Computed values

With r2SCAN on r2SCAN+rVV10 geometries, we obtain for a surface Al atom (bonded to 5 O, and to O of the adsorbate; 1.9 Å below the adsorbate-free surface's top heavy atom) beside intact adsorbed SiPh(OMe)3 on amorphous Al₂O₃ with 7.2 OH groups/nm² (coverage 0.45 per nm²) (remark: one small patch, and a learned potential made the glass; the surface is metastable, as it has a lower form) a ground-state QTAIM charge of Al of 2.53 e and a Bader atomic charge q(Al) in the core-hole final state, hole charge counted of 2.97 e.